Computed values

| Formula | Symmetry | System | Functional | Remark | Result |
|---|---|---|---|---|---|
| YInN2 | R-3m | - | GGA-PBE | - | CBM effective mass 0.19 m₀ |
| Au7Ag | Pmmm | -0.75% uniaxial strain along [001] | GGA-PBEsol | - | lattice parameter along the a axis 2.903 angstrom; unit-cell parameter b 5.808 angstrom; lattice constant c 8.033 angstrom; ρ 18.23 g/cm³; mean nearest-neighbour distance 2.868 angstrom; minimum first-shell distance around Ag 2.864 angstrom |
| ordered Mg0.6Zn0.4O | C2/m | +0.8% biaxial strain in the (001) plane | PBE+D4 | - | average volume per atom 9.9 Å³ per atom |
| In3GaSbAs3 | Pm | - | DFT-LDA | - | average volume per atom 27.7 Å³ per atom |
| ordered Cd0.75Zn0.25Se0.25Te0.75 | R3m | - | SCAN | - | CBM effective mass 0.08 m₀ |
| P2FeGaO6 | R3m | - | PBE+U | - | maximum spin magnetic moment on a single atom 4.167 μ_B |
| AuCo2Sn | P-6m2 | spins alternating (10-10) planes | GGA-PBEsol | - | average volume per atom 16.1 Å³ per atom |
| LaTiNO2 | I212121 | - | CHGNet 0.3.0 (machine-learned potential) | - | average volume per atom 12.5 Å³ per atom |
| Fe2CoPt5Ni2 | P4mm | - | GGA-PBE | - | average volume per atom 13.7 Å³ per atom |
| 2H-WSe2 | - | at 2 GPa | rev-vdW-DF2 | - | ΔV/V -3.966 % |
| InAlN2 | R3m | +1.6% uniaxial strain along [0001], other dimensions held | revTPSS | doubtful: the gap is so narrow that the bands may be inverted | hole effective mass (harmonic mean over directions) 0.173 m₀ |
| ordered GaTe0.5Se0.5 | P-6m2 | at 4 GPa | PET-OMat-S+D3(BJ) (machine-learned potential) | - | average volume per atom 24.6 Å³ per atom |